Calculated properties

r²SCAN predicts that CaIr(BO<sub>3</sub>)<sub>2</sub> (R-3) (temp. 600 K) has a median free path (heat carriers) of 20 nm, a median speed (heat carriers) of 3.2 km/s and a median lifetime (heat carriers) of 5.1 ps.
r²SCAN gives Ag2HgSiSeS3 (Cm) a nearest neighbours (Si–S) of 2.13 Å, a nearest neighbours (Si–Se) of 2.30 Å, a nearest neighbours (Ag–S) of 2.52 Å and a nearest neighbours (Hg–Se) of 2.62 Å.